| Compound | Space group | Case | Method | Remark | Result |
|---|---|---|---|---|---|
| Cd-doped wurtzite ZnS with Cd on 41.7% of cation sites | - | stress-free, one Zn₂₈Cd₂₀S₄₈ SQS, most favourable unconstrained ferroelectric reversal path identified in a cell of 48 f.u. | GGA-PBEsol | not checked against measurements | polarisation switching barrier 70.5 meV per formula unit |
| NbB₂ | P6/mmm | palladium-on-boron substitution | optB86b-vdW on r2SCAN geometries | not checked against measurements | dissolution energy of Pd with elemental bulk Pd and B as reference states 2.32 eV |
| amorphous ternary oxide containing indium and gallium in a mole ratio of 1 to 2 | - | 11 O atoms (those within 4 Å of the defect) at an O vacancy holding one H (charge +1; as H on metal; the missing O was bonded to 2 In and 1 Ga; nearest metals Ga at 1.7 Å, In at 2.1 Å, In at 2.3 Å, Ga at 3.4 Å and Ga at 3.5 Å) | r2SCAN meta-GGA | not checked against measurements; a learned potential made the glass; without the cell's charged background, about 0.2 eV higher per unit of positive charge | initial-state contribution to the mean oxygen 1s binding-energy shift from the same atoms in the absence of the defect 0.29 eV |
| AlN (101̄0) face with all top aluminum sites singly occupied by OH and all top nitrogen sites singly occupied by hydrogen | - | surface O atom (bonded to Al, and to Ti of the adsorbate; level with the adsorbate-free surface's top heavy atom) beside the adsorbed product of the step O-H* + Ti(NMe2)4 → O-Ti(NMe2)3* + HNMe2, adsorbed at an areal density of 1.08/nm² | r2SCAN+rVV10 | the surface is metastable, as it has a lower form; the product may have lower forms | d(O–Al) 1.72 Å; O–Ti bond length to the adsorbate 1.80 Å |
| CC(O)CHC(CF)O* on Al/Cu-terminated η2-CuAl(001), Miller indices in the b < c < a setting | - | - | rev-vdW-DF2 | the surface itself rearranges; some starts fell apart, so it may be short-lived | shortest C–Al bond length between adsorbate and surface 1.94 Å; shortest C–Cu bond length between adsorbate and surface 2.02 Å; shortest O–Al bond length between adsorbate and surface 1.82 Å; shortest F–Al bond length between adsorbate and surface 1.88 Å; longest intra-adsorbate C-C bond length 1.47 Å; C–O bond distance in the adsorbate 1.35 Å |
| amorphous HfO₂ layer between (001)-oriented Ti₃AlC electrodes | - | O atom (bonded to 1 Ti at 2.04 Å and 2 Hf at 2.04 to 2.08 Å; 2.4 Å from the defect's centre; 2.2 Å into the amorphous HfO2 from the electrode's outer plane) at interstitial H (0.9 Å outside the electrode's outer plane) in a stack | r2SCAN ΔSCF | atoms' shifts narrowly missed their lab check; one small model of the interface; the stack's own moments are left out; the shift's zero is unsure by a few tenths of an eV | ΔEB(O 1s) relative to the mean EB 3 to 5.5 Å from the metal in amorphous HfO₂ without the defect -0.35 eV |
| hydroxylated monoclinic HfO2(-111), with 2.3 terminal OH and 2.3 bridging OH per nm² | - | band of the antisymmetric Hf-O stretch of O bonded to four Hf (one mode per cell) at the reacting site before the step (O)2HfCl2* + H2O → (O)2HfCl(OH)* + HCl (earlier: HfCl4 binds at O-H and loses Cl as HCl, then the grafted group loses Cl as HCl to another O-H), 1.3 nm² cell | rev-vdW-DF2 | such values missed their lab check in r2SCAN+rVV10; less sure, as it couples to atoms that were held | harmonic vibrational frequency 544 1/cm |
| the reaction SiH3Cl* → SiH2Cl* + H* on Si-terminated tetragonal WSi2(112) precovered with 8.0 Cl per nm² | - | 1.24 nm² cell | r2SCAN+rVV10//rev-vdW-DF2 | the same calculation in rev-vdW-DF2 missed its lab check on clean surfaces' barriers; the surface itself rearranges; the layer rearranges into a lower form than its reference; the layer rearranges into a higher form than its reference, and a lower one may exist; the layer has a lower arrangement that the search missed; may include a further rebuilding of the surface | activation energy of the reverse reaction from the separately adsorbed products 1.57 eV |
| a single Co adatom on Ag(100) | - | - | transition-state theory on PBEsol with r2SCAN+rVV10's prefactor | the same calculation in r2SCAN+rVV10 missed its lab check on barriers; the prefactor is assumed, and may be tenfold off | site-exchange rate per path with a top-layer atom, 25 °C 20000 s⁻¹; site-exchange rate per path with a top-layer atom, 100 °C 930000 s⁻¹; site-exchange rate per path with a top-layer atom, 250 °C 7.2e+07 s⁻¹; site-exchange rate per path with a top-layer atom, 400 °C 8e+08 s⁻¹ |
| Si(111) with a full monolayer of Cl, one bound to each top Si atom | - | surface Si atom (bonded to 3 Si, and to F of the adsorbate; 2.1 Å below the adsorbate-free surface's top heavy atom) beside reacted ClF3 (split into Cl (on Si), 2 × F (on Si) and Cl2FSi (with Cl2Si from the slab, with no bond to the surface)), adsorbed at an areal density of 0.87/nm² | r2SCAN on r2SCAN+rVV10 geometries | other products may be lower | Bader charge on Si in the ground state 0.90 e; Bader charge on core-ionised Si, counting the hole's positive charge -0.31 e |
| the second intermediate in the aqueous cleavage of the Ge-O bond of Ge(OH)-OGeOH (a cluster model of GeO) by HF | - | 3 further explicit waters, etchant at 1 mol/L, associative path; at this point: adduct | ωB97M-V/SMD//B3LYP-D4 | - | Wiberg bond index of the Ge–O bond to the leaving group 0.71; q_IAO(central Ge) 0.86 e; IAO partial charge of the leaving oxygen atom -0.93 e; Ge–F Wiberg index for the newly created bond 0.50 |
| amorphous ternary oxide containing indium and zinc in a mole ratio of 1 to 2 | - | Zn atom (neighbours O at 1.93, 1.96 and 2.00 Å; nearest metal Zn at 2.86 Å; 1.95 Å from the defect) at an O vacancy with one H 3.9 Å away (charge 0; as H on metal; the missing O was bonded to 1 In and 3 Zn; the metals nearest to the vacant site are In at 1.9 Å, Zn at 1.9 Å, In at 2.4 Å, In at 2.6 Å and Zn at 3.2 Å) | LAK on r2SCAN geometries | not checked against measurements; a learned potential made the glass; it may ionize in a larger cell; the isotropic part lacks core polarization; this form is never the stable one in HSE06 | Fermi contact term a_iso for ⁶⁷Zn 215 MHz; principal value of A(⁶⁷Zn) with the smallest magnitude 206 MHz; principal ⁶⁷Zn HFCC (middle in magnitude) 208 MHz; largest-magnitude ⁶⁷Zn A-tensor principal component 232 MHz |